First-principles data

| formula | case | method | remark | result |
|---|---|---|---|---|
| near-interface Si dangling bond with two C and one N back-bonds at nitrided SiO$_{2}$ on 4H-SiC(11$\bar{2}$0) | 0.6 Å into the 4H-SiC from interface 1, total charge 0, reaction: Si-F + H2O → Si-OH + HF | HISS | one path at one site in one model; an end point may not be fully relaxed; more than one step, with one saddle converged; the path dips below its start; the reactants have a lower arrangement; not checked against measurements | energy barrier from the initial state to the transition state 1.24 eV |
| Si dangling bond back-bonded to three O atoms near the Si(110)/SiO$_{2}$ interface, model 2 | 3.5 Å into the amorphous SiO2 from interface 1, total charge 0, reaction: Si• + H2 → Si-H + H | RPBE | one path at one site in one model; the same calculation in HSE06 missed its lab check | energy barrier from the initial state to the transition state 0.75 eV; activation energy of the reverse reaction 0.18 eV; total-energy change from initial to final state 0.58 eV |
| an O vacancy near the interface of monoclinic HfO2(001) on amorphous SiO2 | 2.2 Å into the amorphous SiO2 from interface 1, total charge 0, reaction: Si-Si + H2O → Si-OH + H-Si | hybrid DFT (HSE06) | one path at one site in one model; a route with other bond changes is lower; an end point may not be fully relaxed; not checked against measurements | energy barrier from the initial state to the transition state 1.59 eV; activation energy of the reverse reaction 2.54 eV |
| oxygen vacancy (V_O) close to the interface between amorphous Al$_{2}$O$_{3}$ and amorphous InGaZn$_{4}$O$_{7}$ | 1.3 Å into the amorphous Al2O3 from interface 2, total charge +2, reaction: H in the O vacancy + H on a nearby anion → the vacancy + H2 | HISS | one path at one site in one model; may include a change elsewhere in the stack; the reactants have a lower arrangement; not checked against measurements | energy barrier from the initial state to the transition state 0.70 eV; total-energy change from initial to final state -0.50 eV |
| DB_Si (Ge2O back-bond configuration) near the Si$_{0.75}$Ge$_{0.25}$(001)/SiO$_{2}$/HfO$_{2}$ interface (Si$_{0.75}$Ge$_{0.25}$ at the in-plane lattice constant of Si) | 0.4 Å into the Si0.75Ge0.25 from interface 4, the lower (001) face of Si0.75Ge0.25 against SiO2, total charge 0, reaction: Si-H + H′2 → Si-H′ + HH′ | hybrid DFT (HSE06) | one path at one site in one model; the reactants have a lower arrangement; this method missed its lab check | energy barrier from the initial state to the transition state 1.71 eV; total-energy change from initial to final state -0.62 eV |
| Ga dangling bond back-bonded to three N atoms near the interface of SiO$_{2}$ on the polar faces of GaN | 0.7 Å into the GaN from interface 1, the Ga face, (0001), of GaN against SiO2, total charge 0, reaction: Ga-H + HF → Ga-F + H2 | hybrid DFT (HSE06) | one path at one site in one model; the H2 is bound to the site; an end point may not be fully relaxed; more than one step, with one saddle converged; not checked against measurements | energy barrier from the initial state to the transition state 0.30 eV |
| oxygen vacancy (V_O) close to the interface between amorphous Al$_{2}$O$_{3}$ and amorphous InGa$_{3}$Zn$_{2}$O$_{8}$ | 2.6 Å into the amorphous InGa3Zn2O8 from interface 1, total charge 0, reaction: the O vacancy + H2 → 2 H on its cations | DFT (r2SCAN) | one path at one site in one model; not checked against measurements | energy barrier from the initial state to the transition state 1.05 eV; activation energy of the reverse reaction 1.16 eV; total-energy change from initial to final state -0.12 eV |
| near-interface N dangling bond back-bonded to two Si for Si$_{3}$N$_{4}$ on polar GaN faces | 4.8 Å into the amorphous Si3N4 from interface 2, the N face, (000-1), of GaN against Si3N4, total charge 0, reaction: N• + H2 → N-H + H | LC-ωPBE | one path at one site in one model; not checked against measurements | energy barrier from the initial state to the transition state 0.17 eV; activation energy of the reverse reaction 0.77 eV; total-energy change from initial to final state -0.59 eV |
| Si DB (SiO2≡Si•) near the SiO$_{2}$/strained Si$_{0.75}$Ge$_{0.25}$(110) interface (Si$_{0.75}$Ge$_{0.25}$ lattice-matched to Si) | 1.4 Å into the amorphous SiO2 from interface 1, total charge 0, reaction: Si-H → H in one of that atom's back bonds | RPBE | one path at one site in one model; the bonds that change differ from those named; a lower spin state wasn't relaxed; the same calculation in HSE06 missed its lab check | energy barrier from the initial state to the transition state 2.49 eV; activation energy of the reverse reaction 0.90 eV |
| near-interface N dangling bond back-bonded to two Si for Si$_{3}$N$_{4}$ on polar Al$_{0.25}$Ga$_{0.75}$N faces | 2.4 Å into the amorphous Si3N4 from interface 2, the N face, (000-1), of Al0.25Ga0.75N against Si3N4, total charge 0, reaction: N• + H2 → N-H + H | LC-ωPBE | one path at one site in one model; the released atom ends up bonded, not free; not checked against measurements | energy barrier from the initial state to the transition state 1.03 eV |
| an O vacancy near the interface of amorphous HfO2 on amorphous InGa3Zn2O8 | 2.5 Å into the amorphous InGa3Zn2O8 from interface 1, total charge +1, reaction: H in the O vacancy → the vacancy + H on a nearby anion | hybrid DFT (HSE06) | one path at one site in one model; not checked against measurements | energy barrier from the initial state to the transition state 0.78 eV; activation energy of the reverse reaction 0.82 eV; total-energy change from initial to final state -0.04 eV |
| missing O atom near the interface of amorphous SiO$_{2}$ with amorphous InGaZnO$_{4}$, atomistic model 2 | 5.3 Å into the amorphous SiO2 from interface 2, total charge 0, reaction: Si-Si + H2 → Si-H + H-Si | hybrid DFT (HSE06) | one path at one site in one model; may include a change elsewhere in the stack; not checked against measurements | energy barrier from the initial state to the transition state 1.61 eV; activation energy of the reverse reaction 3.49 eV; total-energy change from initial to final state -1.88 eV |
| oxygen vacancy (V_O) close to the interface between amorphous HfO$_{2}$ and amorphous InGaZnO$_{4}$ | 2.0 Å into the amorphous InGaZnO4 from interface 2, total charge 0, reaction: the O vacancy + H2 → 2 H on its cations | HISS | one path at one site in one model; not checked against measurements | energy barrier from the initial state to the transition state 0.99 eV; activation energy of the reverse reaction 1.29 eV; total-energy change from initial to final state -0.30 eV |
| Si dangling bond back-bonded to two N and one O near the Si$_{2}$N$_{2}$O/Si(001) interface | 3.4 Å into the amorphous Si2N2O from interface 2, total charge 0, reaction: Si-F + H2O → Si-OH + HF | r²SCAN+rVV10 | one path at one site in one model; not checked against measurements | energy barrier from the initial state to the transition state 1.47 eV |